Simulation summary

| Crystal | Space group | Method | Result |
|---|---|---|---|
| orthorhombic intermetallic SrY$_{5}$Zn$_{6}$ | Cmmm | r²SCAN | Im ε$_{inter}$ at ħω = 3 eV 13; Im ε$_{inter}$ at ħω = 5 eV 4.6 |
| monoclinic sodium hafnium telluride (NaHf$_{2}$Te$_{4}$) | P2/m | r²SCAN+rVV10 | Im ε$_{inter}$ at ħω = 0.5 eV 0.37; Im ε$_{inter}$ at ħω = 0.75 eV 0.12; Im ε$_{inter}$ at ħω = 1 eV 1.0; Im ε$_{inter}$ at ħω = 1.25 eV 6.9; Im ε$_{inter}$ at ħω = 1.5 eV 8.9; Im ε$_{inter}$ at ħω = 2 eV 6.4 |
| Y4Ni2GaGe4 | C2/m | r²SCAN | Im ε$_{inter}$ at ħω = 0.5 eV 33; Im ε$_{inter}$ at ħω = 0.75 eV 33; Im ε$_{inter}$ at ħω = 1 eV 28; Im ε$_{inter}$ at ħω = 1.25 eV 27; Im ε$_{inter}$ at ħω = 1.5 eV 24; Im ε$_{inter}$ at ħω = 2 eV 20 |
| tetragonal intermetallic Zr$_{12}$ZnAl$_{3}$ | P4/mmm | r²SCAN | Im ε$_{inter}$ at ħω = 3 eV 15; Im ε$_{inter}$ at ħω = 5 eV 6.1 |
| orthorhombic intermetallic NbRhPt$_{3}$ | Cmcm | r²SCAN | Im ε$_{inter}$ at ħω = 0.5 eV 110; Im ε$_{inter}$ at ħω = 0.75 eV 66; Im ε$_{inter}$ at ħω = 1 eV 46; Im ε$_{inter}$ at ħω = 1.25 eV 38; Im ε$_{inter}$ at ħω = 1.5 eV 39; Im ε$_{inter}$ at ħω = 2 eV 40 |
| Sc4NiRu2Zn | R-3m | r²SCAN | Im ε$_{inter}$ at ħω = 0.5 eV 84; Im ε$_{inter}$ at ħω = 0.75 eV 53; Im ε$_{inter}$ at ħω = 1 eV 47; Im ε$_{inter}$ at ħω = 1.25 eV 29; Im ε$_{inter}$ at ħω = 1.5 eV 15; Im ε$_{inter}$ at ħω = 2 eV 11 |
| Hf6CuIn2 | P-62m | r²SCAN | Im ε$_{inter}$ at ħω = 3 eV 10; Im ε$_{inter}$ at ħω = 5 eV 8.8 |
| orthorhombic intermetallic Sr$_{3}$Ca$_{3}$Pd$_{4}$ | Amm2 | r²SCAN | Im ε$_{inter}$ at ħω = 3 eV 6.6; Im ε$_{inter}$ at ħω = 5 eV 3.3 |
| tetragonal strontium platinum zinc germanide (SrPtZnGe$_{2}$) | I$\bar{4}$m2 | r²SCAN | Im ε$_{inter}$ at ħω = 0.5 eV 35; Im ε$_{inter}$ at ħω = 0.75 eV 26; Im ε$_{inter}$ at ħω = 1 eV 19; Im ε$_{inter}$ at ħω = 1.25 eV 12; Im ε$_{inter}$ at ħω = 1.5 eV 7.7; Im ε$_{inter}$ at ħω = 2 eV 12 |
| orthorhombic intermetallic LaMg$_{4}$Ni | Pmma | r²SCAN | Im ε$_{inter}$ at ħω = 0.5 eV 63; Im ε$_{inter}$ at ħω = 0.75 eV 47; Im ε$_{inter}$ at ħω = 1 eV 36; Im ε$_{inter}$ at ħω = 1.25 eV 31; Im ε$_{inter}$ at ħω = 1.5 eV 26; Im ε$_{inter}$ at ħω = 2 eV 17 |
| hexagonal intermetallic Hf$_{3}$Ir$_{2}$Sn$_{3}$ | P$\bar{6}$2m | r²SCAN | Im ε$_{inter}$ at ħω = 0.5 eV 55; Im ε$_{inter}$ at ħω = 0.75 eV 40; Im ε$_{inter}$ at ħω = 1 eV 55; Im ε$_{inter}$ at ħω = 1.25 eV 35; Im ε$_{inter}$ at ħω = 1.5 eV 24; Im ε$_{inter}$ at ħω = 2 eV 24 |
| cubic yttrium cobalt carbide (YCo$_{3}$C) | Pm$\bar{3}$m | r²SCAN | Im ε$_{inter}$ at ħω = 0.5 eV 10; Im ε$_{inter}$ at ħω = 0.75 eV 18; Im ε$_{inter}$ at ħω = 1 eV 16; Im ε$_{inter}$ at ħω = 1.25 eV 16; Im ε$_{inter}$ at ħω = 1.5 eV 17; Im ε$_{inter}$ at ħω = 2 eV 24 |
| orthorhombic intermetallic Mg$_{2}$CuZn | Cmcm | r²SCAN | Im ε$_{inter}$ at ħω = 0.5 eV 73; Im ε$_{inter}$ at ħω = 0.75 eV 73; Im ε$_{inter}$ at ħω = 1 eV 88; Im ε$_{inter}$ at ħω = 1.25 eV 66; Im ε$_{inter}$ at ħω = 1.5 eV 48; Im ε$_{inter}$ at ħω = 2 eV 17 |
| monoclinic intermetallic Ru$_{4}$Rh$_{3}$Pt$_{2}$ | C2/m | r²SCAN | Im ε$_{inter}$ at ħω = 3 eV 18; Im ε$_{inter}$ at ħω = 5 eV 4.3 |
| ScZrNi2 | Amm2 | r²SCAN | Im ε$_{inter}$ at ħω = 3 eV 15; Im ε$_{inter}$ at ħω = 5 eV 8.8 |
| trigonal TiCr$_{3}$Ge$_{2}$C$_{2}$ | P3m1 | r²SCAN | Im ε$_{inter}$ at ħω = 0.5 eV 47; Im ε$_{inter}$ at ħω = 0.75 eV 33; Im ε$_{inter}$ at ħω = 1 eV 33; Im ε$_{inter}$ at ħω = 1.25 eV 27; Im ε$_{inter}$ at ħω = 1.5 eV 24; Im ε$_{inter}$ at ħω = 2 eV 20 |
| monoclinic intermetallic ZrTi$_{2}$Ga | P2/m | r²SCAN | Im ε$_{inter}$ at ħω = 0.5 eV 57; Im ε$_{inter}$ at ħω = 0.75 eV 57; Im ε$_{inter}$ at ħω = 1 eV 38; Im ε$_{inter}$ at ħω = 1.25 eV 32; Im ε$_{inter}$ at ħω = 1.5 eV 25; Im ε$_{inter}$ at ħω = 2 eV 23 |
| monoclinic platinum iridium telluride (PtIr$_{2}$Te$_{6}$) | C2/m | r²SCAN+rVV10 | Im ε$_{inter}$ at ħω = 0.5 eV 30; Im ε$_{inter}$ at ħω = 0.75 eV 24; Im ε$_{inter}$ at ħω = 1 eV 18; Im ε$_{inter}$ at ħω = 1.25 eV 16; Im ε$_{inter}$ at ħω = 1.5 eV 16; Im ε$_{inter}$ at ħω = 2 eV 19 |
| hexagonal erbium copper germanide (ErCuGe) | P6$_{3}$mc | r²SCAN | Im ε$_{inter}$ at ħω = 3 eV 9.8; Im ε$_{inter}$ at ħω = 5 eV 12 |
| tetragonal intermetallic Ca$_{2}$Zn$_{4}$InAl$_{3}$ | P$\bar{4}$m2 | r²SCAN | Im ε$_{inter}$ at ħω = 3 eV 21; Im ε$_{inter}$ at ħω = 5 eV 4.7 |
| tetragonal intermetallic SrMgZnGa$_{2}$ | I$\bar{4}$m2 | r²SCAN | Im ε$_{inter}$ at ħω = 0.5 eV 25; Im ε$_{inter}$ at ħω = 0.75 eV 18; Im ε$_{inter}$ at ħω = 1 eV 13; Im ε$_{inter}$ at ħω = 1.25 eV 12; Im ε$_{inter}$ at ħω = 1.5 eV 14; Im ε$_{inter}$ at ħω = 2 eV 21 |
| Mn4AuS8 | F-43m | r²SCAN | Im ε$_{inter}$ at ħω = 0.5 eV 7.0; Im ε$_{inter}$ at ħω = 0.75 eV 16; Im ε$_{inter}$ at ħω = 1 eV 15; Im ε$_{inter}$ at ħω = 1.25 eV 15; Im ε$_{inter}$ at ħω = 1.5 eV 14; Im ε$_{inter}$ at ħω = 2 eV 11 |
| tetragonal intermetallic CaScAuZn | P4mm | r²SCAN | Im ε$_{inter}$ at ħω = 0.5 eV 92; Im ε$_{inter}$ at ħω = 0.75 eV 30; Im ε$_{inter}$ at ħω = 1 eV 20; Im ε$_{inter}$ at ħω = 1.25 eV 21; Im ε$_{inter}$ at ħω = 1.5 eV 16; Im ε$_{inter}$ at ħω = 2 eV 9.2 |
| ZnF3 | R-3c | r²SCAN | Im ε$_{inter}$ at ħω = 3 eV 0.39; Im ε$_{inter}$ at ħω = 5 eV 0.17 |